First-principles data

formula, space group, functional, result
AuScHCl, Cmc21, HSE06 with spin-orbit coupling, overall uniaxial spin fraction at the conduction band minimum in HSE06 62 %; valley splitting energy at the top of the valence band with the HSE06 hybrid functional 0.000 meV; difference between the minimum direct gap and the fundamental gap (HSE06+SOC) 0.27 eV
orthorhombic CsGeI₃, "Amm2, orthorhombic", HSE06 with spin-orbit coupling, overall uniaxial spin fraction at the conduction band minimum in HSE06 97 %; difference between the minimum direct gap and the fundamental gap (HSE06+SOC) 0.01 eV; valley splitting energy at the top of the valence band with the HSE06 hybrid functional 0.000 meV
half-Heusler YPdSb, "F4̄3m, cubic", HSE06 with spin-orbit coupling, overall uniaxial spin fraction at the conduction band minimum in HSE06 33 %; difference between the minimum direct gap and the fundamental gap (HSE06+SOC) 0.79 eV; valley splitting energy at the top of the valence band with the HSE06 hybrid functional 0.000 meV; margin of the split-off energy over the gap with the coupling in HSE06 0.02 eV
orthorhombic K₂Bi₂Ta₂WO₁₂, "Aea2, orthorhombic", HSE06 with spin-orbit coupling, overall uniaxial spin fraction at the conduction band minimum in HSE06 100 %; valley splitting energy at the top of the valence band with the HSE06 hybrid functional 0.000 meV; difference between the minimum direct gap and the fundamental gap (HSE06+SOC) 0.02 eV
trigonal AgPbTeI, "P3m1, trigonal", HSE06 with spin-orbit coupling, overall uniaxial spin fraction at the conduction band minimum in HSE06 50 %; difference between the minimum direct gap and the fundamental gap (HSE06+SOC) 0.04 eV; valley splitting energy at the top of the valence band with the HSE06 hybrid functional 0.000 meV
orthorhombic PbAl₂O₄, "Ama2, orthorhombic", HSE06 with spin-orbit coupling, overall uniaxial spin fraction at the conduction band minimum in HSE06 61 %; difference between the minimum direct gap and the fundamental gap (HSE06+SOC) 0.00 eV; valley splitting energy at the top of the valence band with the HSE06 hybrid functional 0.000 meV